Simulation summary

[r²SCAN+rVV10] C16H14Cl2N2O2 in P-1: linear pressure coefficient of Eg = -91.9 meV/GPa, calculated band gap volume deformation potential = 1.19 eV, calculated slope of the minimum direct gap vs. ln(V/V0) = 0.68 eV, hydrostatic bulk modulus = 13.0 GPa
[r²SCAN+rVV10] Co(SCN)2 in C2/m: linear pressure coefficient of Eg = -0.5 meV/GPa, calculated band gap volume deformation potential = 0.01 eV, calculated slope of the minimum direct gap vs. ln(V/V0) = 0.01 eV, d ln M/d ln V = 0.12, hydrostatic bulk modulus = 24.5 GPa
[r²SCAN] BaSrSn in F-43m: linear pressure coefficient of Eg = -50.7 meV/GPa, calculated band gap volume deformation potential = 1.21 eV, calculated slope of the minimum direct gap vs. ln(V/V0) = 1.21 eV, hydrostatic bulk modulus = 23.9 GPa
[r²SCAN+rVV10] La4AsN2Te2 in C2/m: linear pressure coefficient of Eg = -5.5 meV/GPa, calculated band gap volume deformation potential = 0.29 eV, calculated slope of the minimum direct gap vs. ln(V/V0) = -1.16 eV, d ln M/d ln V = 0.40, hydrostatic bulk modulus = 53.2 GPa
[r²SCAN+rVV10] Cu(BF4)2 in C2/m: linear pressure coefficient of Eg = 0.5 meV/GPa, calculated band gap volume deformation potential = -0.01 eV, calculated slope of the minimum direct gap vs. ln(V/V0) = -0.02 eV, d ln M/d ln V = 0.01, hydrostatic bulk modulus = 16.3 GPa
[r²SCAN+rVV10] C7H7N5O2S in P-1: linear pressure coefficient of Eg = -89.7 meV/GPa, calculated band gap volume deformation potential = 1.12 eV, calculated slope of the minimum direct gap vs. ln(V/V0) = 1.31 eV, hydrostatic bulk modulus = 12.5 GPa
[r²SCAN+U] KTi(SO4)2·H2O in P2_1/m: linear pressure coefficient of Eg = 0.7 meV/GPa, calculated band gap volume deformation potential = -0.02 eV, calculated slope of the minimum direct gap vs. ln(V/V0) = 0.22 eV, d ln M/d ln V = 0.01, hydrostatic bulk modulus = 34.5 GPa
[r²SCAN] LaYZr2O7 in Imma: linear pressure coefficient of Eg = -10.4 meV/GPa, calculated band gap volume deformation potential = 1.80 eV, calculated slope of the minimum direct gap vs. ln(V/V0) = 1.80 eV, hydrostatic bulk modulus = 173 GPa
[r²SCAN+rVV10] C8H7CuO2S in Pc: linear pressure coefficient of Eg = 16.5 meV/GPa, calculated band gap volume deformation potential = -0.33 eV, calculated slope of the minimum direct gap vs. ln(V/V0) = -0.33 eV, hydrostatic bulk modulus = 20.0 GPa
[r²SCAN+rVV10] C10H6I2 in Cc: linear pressure coefficient of Eg = -82.9 meV/GPa, calculated band gap volume deformation potential = 0.93 eV, calculated slope of the minimum direct gap vs. ln(V/V0) = 0.56 eV, hydrostatic bulk modulus = 11.2 GPa
[r²SCAN] BaSiN2 in Cmce: linear pressure coefficient of Eg = 16.3 meV/GPa, calculated band gap volume deformation potential = -1.62 eV, calculated slope of the minimum direct gap vs. ln(V/V0) = -1.86 eV, hydrostatic bulk modulus = 99.2 GPa
[r²SCAN+rVV10] Y3Au3Bi4 in I-43d: linear pressure coefficient of Eg = 27.7 meV/GPa, calculated band gap volume deformation potential = -2.24 eV, calculated slope of the minimum direct gap vs. ln(V/V0) = -1.77 eV, hydrostatic bulk modulus = 80.8 GPa
[r²SCAN+rVV10] Na3Sr3GaP4 in P6_3mc: linear pressure coefficient of Eg = 3.5 meV/GPa, calculated band gap volume deformation potential = -0.15 eV, calculated slope of the minimum direct gap vs. ln(V/V0) = -0.15 eV, hydrostatic bulk modulus = 41.9 GPa
[r²SCAN+U] LaFeF6 in Fm-3m: linear pressure coefficient of Eg = -6.5 meV/GPa, calculated band gap volume deformation potential = 0.53 eV, calculated slope of the minimum direct gap vs. ln(V/V0) = 0.52 eV, d ln M/d ln V = 0.02, hydrostatic bulk modulus = 80.8 GPa
[r²SCAN+rVV10] Ba2OTe in Cmcm: linear pressure coefficient of Eg = 30.4 meV/GPa, calculated band gap volume deformation potential = -1.14 eV, calculated slope of the minimum direct gap vs. ln(V/V0) = -1.14 eV, hydrostatic bulk modulus = 37.5 GPa
[r²SCAN+rVV10] Rb2AuH in Cmcm: linear pressure coefficient of Eg = -83.8 meV/GPa, calculated band gap volume deformation potential = 1.26 eV, calculated slope of the minimum direct gap vs. ln(V/V0) = 1.26 eV, hydrostatic bulk modulus = 15.0 GPa